First-principles data

the gas-phase dissociative electron attachment e⁻ + GaF3(SMe2) → GaF2(SMe2)⁻ (as loosely held pieces) + F by PBE0-D3(BJ)//ωB97X-D3(BJ) (remark: not checked against measurements) => thermodynamic threshold energy at 0 K 3.08 eV
elementary step MoBr4* → MoBr3* + Br* on β-Mo2N(001) (Mo/N termination) by harmonic transition-state theory on RPBE//rev-vdW-DF2 (remark: it probably has a faster way to split; a reactant or product has no intact minimum) => log10 of the rate constant of the forward reaction in s⁻¹ at 200 °C 5.3, log10 of the rate constant of the forward reaction in s⁻¹ at 300 °C 6.6, log10 of the rate constant of the forward reaction in s⁻¹ at 400 °C 7.5, log10 of the reaction probability per gas-surface collision at 300 °C 0.0
(112)[1-10] symmetric tilt GB of θ-CuAl2 with an interstitial B solute, most stable interstitial site, one solute atom per 0.83 nm² by r2SCAN (remark: not checked against measurements) => interstitial segregation energy with respect to bulk CuAl2 (negative if segregation is exothermic) -0.01 eV
vanadium boride V3B4 (space group Immm, no. 71), (101) top surface, current in that plane and perpendicular to [010], single crystal with fully diffuse surfaces by r2SCAN + a Boltzmann size-effect model (remark: not checked against measurements; its bulk resistivity comes from a calculation that missed its lab check) => thin-film resistivity at 295 K and 5 nm thickness 20.5 μΩ cm, thin-film resistivity at 295 K and 10 nm thickness 15.5 μΩ cm, thin-film resistivity at 295 K and 20 nm thickness 12.9 μΩ cm
dissociation of adsorbed C2H4 into adsorbed CH2CH and H on Ir(211) by rev-vdW-DF2 => C-H separation at the saddle point for the dissociating bond 1.53 Å, TS imaginary mode frequency with a frozen slab (absolute value) 781 cm^-1, transition-state net Bader charge of the adsorbate -0.13 e, change in forward activation energy on including zero-point energy -0.11 eV
gas-phase reaction Sn(OH)3 → Sn(OH)2 + OH by ωB97M(2)//PBE0-D3(BJ) (remark: not checked against measurements) => bond dissociation enthalpy at 298 K 174.3 kJ/mol
a-InGaZnO4 model prepared by cooling at 3 K/ps, O atom (bonded to 1 In, 1 Ga and 2 Zn; 2.93 Å from the defect) at interstitial H (charge -1; as H on metal; nearest metals Zn at 1.7 Å, In at 1.8 Å, In at 2.8 Å, Ga at 3.3 Å and Zn at 3.5 Å) by r2SCAN (remark: not checked against measurements; a learned potential made the glass; usually not the lowest form at this charge; without the cell's charged background, about 0.2 eV higher per unit of positive charge; with the core hole its sign may differ) => O 1s binding energy shift without final-state effects, relative to the O average in the defect-free film -0.63 eV, ΔE_B(O 1s, initial state) with respect to the same site in the defect-free cell 0.29 eV
the aqueous cleavage of the Si-Si bond of SiH(OH)-SiH2 in the ring SiH(OH)(SiH2)4 (a cluster model of amorphous silicon) by HF2⁻, 3 further explicit waters, etchant at 1 mol/L, associative path by r2SCAN-D4/SMD//B3LYP-D4 (remark: this method missed its lab check; the change with temperature is unreliable) => log10 of the Eyring rate constant per bond (s⁻¹) at 80 °C and 1 M etchant 4.0
3C-carborundum (space group F-43m, no. 216), N_C-B_C, in its lowest form at each charge by HSE06 (remark: not checked against measurements) => minimum principal component of the elastic dipole tensor for q = 0 (positive = expansive) 2.9 eV, intermediate eigenvalue of the elastic dipole tensor in charge state 0 (positive for lattice expansion) 3.1 eV, maximum eigenvalue of the elastic dipole tensor P_ij for q = 0 (positive = expansive) 3.6 eV
nickel monoaluminide (space group Pm-3m, no. 221), freestanding 3 nm thick membrane with (100) surface orientation, made, 21 atomic layers, both faces Al-terminated, 300 K, current along [010], by projection on atomic spheres by r2SCAN => fraction of the ballistic conductance carried by layer 7 from the top (Al) 0.9 %, fraction of the ballistic conductance carried by layer 8 from the top (Ni) 9.8 %, fraction of the ballistic conductance carried by layer 9 from the top (Al) 0.9 %, fraction of the ballistic conductance carried by layer 10 from the top (Ni) 9.3 %, fraction of the ballistic conductance carried by layer 11 from the top (Al) 0.9 %
gas-phase reaction TiI4 + H2O → TiI3(OH) + HI by PBE0-D3(BJ) (remark: not checked against measurements; the barrier from the reactants' complex may be much higher) => enthalpy of activation, ΔH‡, at T = 298 K for a single step, with separated reactants as the zero of enthalpy 37.8 kJ/mol, entropy of the transition state relative to the separated reactants at 298 K and 1 bar, single step -120 J/(mol K)
wurtzite Al0.67Sc0.33N(0001) capacitor with short-circuited Pt(111) electrodes, 8 cation planes thick, ordered alloy with zigzag chains of the rarer cation, fcc Pt strained to fit the film, abrupt single-domain model, with Si in place of all the outermost cations at its top interface, at the bottom electrode by RPBE on r2SCAN+rVV10 geometries (remark: the same calculation in r2SCAN+rVV10 missed its lab check; an electrode reconstructed; includes any change in the interface's bonding) => n-type SBH difference between polarization states (away from minus toward the electrode) -0.38 eV
reaction SiHCl* → SiCl* + H* on Si-terminated ZrSi2(021) (axes c < a < b) by r2SCAN+rVV10//rev-vdW-DF2 (remark: the same calculation in rev-vdW-DF2 missed its lab check; the barrier may be too low, as DFT didn't follow the whole path) => E_a from the adsorbed reactant 0.18 eV
diamond cubic elemental silicon (space group Fd-3m, no. 227), point defect Ag_i, charge +1 by r2SCAN + T-matrix (remark: not checked against measurements) => ν_res for phonon scattering 2.0 THz
F_O in amorphous In-Zn oxide (In:Zn = 2:1), at an O site originally bonded to Zn at 2.09 Å, In at 2.15 Å, In at 2.17 Å, In at 2.21 Å, Fermi level at the conduction band minimum, against ½F2 and ½O2 by HSE06 (remark: a learned potential made the glass; not checked against measurements; one site in one model) => E^f (q = +1) -1.47 eV
isolated Ge⁰–Nb⁰ atom pair, lowest electronic state found, classical scattering by the repulsive part of the potential, Ge striking Nb at rest, by laboratory energy by scalar-relativistic r2SCAN (remark: not checked against measurements) => −(1/N)(dE/dx)_n at E = 178 eV 383 eV Å², −(1/N)(dE/dx)_n at E = 535 eV 711 eV Å², −(1/N)(dE/dx)_n at E = 1782 eV 1280 eV Å², −(1/N)(dE/dx)_n at E = 5345 eV 2060 eV Å²
an isolated pair of neutral Be and W atoms, lowest electronic state found, relative to the separate atoms by scalar-relativistic MP2 (remark: not checked against measurements; lacks spin-orbit coupling, which matters here) => two-body interaction energy at 0.7 Å separation 157.2 eV, two-body interaction energy at 0.8 Å separation 94.97 eV, two-body interaction energy at 0.9 Å separation 57.86 eV, two-body interaction energy at 1 Å separation 35.76 eV, two-body interaction energy at 1.1 Å separation 22.74 eV, two-body interaction energy at 1.2 Å separation 15.10 eV
2H-WSe2:Re (P63/mmc, [Re] = 6.7×10²⁰ cm⁻³, 4.17% of W sites), bulk layered crystal, periodic array of neutral dopants, at the undoped r2SCAN+rVV10 lattice, site symmetry mm2, no spin-orbit coupling by TASK on r2SCAN+rVV10 geometries (remark: not checked against measurements; another form is close in energy, and other methods may prefer it) => mean energy of the minority-spin Re d level in the conduction band (above the valence band edge) 1.68 eV, bottom of the minority-spin Re d level in the conduction band (above the valence band edge) 1.55 eV, top of the minority-spin Re d level in the conduction band (above the valence band edge) 1.88 eV, fractional occupation of the conduction-band Re d level in the minority spin channel 0.0 %, share on Re of the minority-spin Re d level in the conduction band 30 %
amorphous HfO2 film surface with an areal OH density of 6.7/nm², tetrakis(tert-butoxo)hafnium adsorbed on a full inhibitor layer of trimethoxy(propyl)silane (bound by Si(nPr)(OMe)3 + H* → SiC5H13O2* + CH4O; 2.5 per nm²), less one molecule per cell,, 1.19 nm² cell by r2SCAN+rVV10 (remark: not checked against measurements; crowded by its periodic images; one patch of a glass that a learned potential made) => molecular adsorption energy, E(surface + molecule) − E(surface) − E(molecule) -1.15 eV
bare Ru(0001), reaction HfCl4 → HfCl3* + Cl* at a full inhibitor layer of thiophene (bound by thiophene → C4H4S*; 2.5 per nm²), less one molecule per cell,, 1.57 nm² cell by r2SCAN+rVV10 (remark: not checked against measurements) => reaction energy before product desorption, relative to the separated reactants -2.59 eV
amorphous phase of In-Ga-Zn-O with 2:3:1 cation stoichiometry, Zn atom (bonded to 4 O; 3.04 Å from the defect) at interstitial H (charge -1; as H on metal; nearest metals Ga at 1.6 Å, In at 2.2 Å, Ga at 3.0 Å, Zn at 3.0 Å and Ga at 3.3 Å) by r2SCAN (remark: not checked against measurements; a learned potential made the glass; usually not the lowest form at this charge; includes a lasting rearrangement of the glass; without the cell's charged background, about 0.2 eV higher per unit of positive charge; with the core hole its sign may differ) => Zn 1s binding energy shift without final-state effects, relative to the Zn average in the defect-free film 0.04 eV, ΔE_B(Zn 1s, initial state) with respect to the same site in the defect-free cell -0.24 eV
wolfram (space group Im-3m, no. 229), bound vacancy–boron pair, B next to 5 W, including the vacancy's formation, B taken from α-rhombohedral B by r2SCAN (remark: not checked against measurements) => solution energy without ZPE correction 2.90 eV
ordered InAs0.25P0.75 (space group P-43m, no. 215), point defect B_i, an ordered alloy by DD-RSH-CAM (remark: a lower state may be missing; this method missed its lab check) => q_min (lowest stable charge state) 0.00 e
the Σ9 (111)/(-1-15)[1-10] asymmetric tilt grain boundary in fcc Ag by r2SCAN + Landauer transport (remark: this method missed its lab check) => area-specific resistance 0.119 fΩ m², mean electron reflection probability 9.39 %, ballistic Landauer conductance per unit area 0.7863 ×10¹⁵ S/m²
Ge-H bond cleavage in GeH2(SiH3)-H (SiGe cluster model) by aqueous HF2⁻, 3 further explicit waters, etchant at 1 mol/L, direct path with no adduct by LC-ωPBE-D3(BJ)/SMD//B3LYP-D4 (remark: this method missed its lab check; ωB97M-V's barriers for Ge and SiGe are far above those from measured etch rates) => Gibbs free energy of activation ΔG‡ at 25 °C for the greatest climb from the reactants or any previously reached minimum 136.1 kJ/mol, log10 of the Eyring rate constant per bond (s⁻¹) at 25 °C and 1 M etchant -11.0
monoclinic (P21/c) ZrO2 with Al on 6.25% of the cation sites, Sc on 6.25% of the cation sites and compensating vacancies on 3.12% of the O sites, stress-free, one quasi-random Zr28Al2Sc2O62 cell by LDA (remark: not checked against measurements) => average high-frequency dielectric constant ε_∞ 5.11
amorphous phase of In-Ga-Zn-O with 5:1:6 cation stoichiometry, In atom (neighbours O at 2.08, 2.13, 2.18, 2.26, 2.28 and 2.44 Å; nearest metal In at 3.17 Å; 1.74 Å from the defect) at an O vacancy (charge +2; the missing O was bonded to 4 In; nearest metals In at 1.7 Å, In at 2.1 Å, In at 2.3 Å, In at 2.5 Å and Zn at 3.2 Å) by r2SCAN (remark: such values missed their lab check, which had only other elements; a learned potential made the glass; includes a lasting rearrangement of the glass; the sign means little, as η is near 1) => ¹¹⁵In nuclear quadrupole coupling constant (C_Q) -247 MHz, electric field gradient asymmetry parameter 0.94
(001) slab of ZrO2 in the polar orthorhombic Pca2_1 phase between the SrO faces of shorted SrVO3(001) electrodes, 8 cation planes thick, cubic perovskite SrVO3 strained to fit the film, abrupt single-domain model, polarization counted from cubic fluorite, planes counted from the interface that the polarization points away from by r2SCAN+rVV10 (remark: not checked against measurements; the electrode is strained by up to 6.3%) => average Bader charge of the cations in cation plane 7 2.68 e, average Bader charge of the cations in cation plane 8 2.61 e
gaseous VI2⁺, triplet, cation of: vanadium diiodide by ωB97X-D3(BJ) => V partial atomic charge (Hirshfeld) 0.61 e, Hirshfeld net atomic charge on each iodine 0.19 e, Hirshfeld spin population ρ_spin(V) 2.32, unpaired spin population on each iodine from Hirshfeld analysis -0.16
Zn/Ta co-substituted wurtzite GaN with cation-site fractions of 8.33% Zn and 4.17% Ta, stress-free, one quasi-random Ga42Zn4Ta2N48 cell, uniform polarization reversal through the layered hexagonal structure by LDA (remark: not checked against measurements) => polarization reversal barrier 409.9 meV per formula unit, total energy change on polarization reversal with the dopant configuration frozen 2.1 meV per formula unit, ferroelectric polarization P_s along c, half of the total reversal 2P_s 134.7 μC/cm²
multilayer WS2 (N = 4 layers) in AbA/BcB/CaC/AbA registry, sites lettered from the bottom, anions in capitals by rev-vdW-DF2 (remark: not checked against measurements) => lattice constant (fixed at the monolayer value) 3.170 Å, binding energy per interface between layers 22.50 meV/Å^2, electrostatic potential step Δφ across the slab (vacuum above minus below) -183.2 mV, 2D polarization P_z (+z upward, normal to the layers) -1.622 pC/m
intermetallic Li2PdGa (space group F-43m, no. 216), r2SCAN structure by PBEsol + Boltzmann transport with a constant relaxation time (remark: the same calculation in r2SCAN missed its lab check on Hall coefficients for a constant mean free path; the mean Hall coefficient's sign depends on the scattering that is assumed) => 295 K ordinary Hall coeff. (low field, − for electrons, + for holes) 0.550 ×10⁻¹⁰ m³/C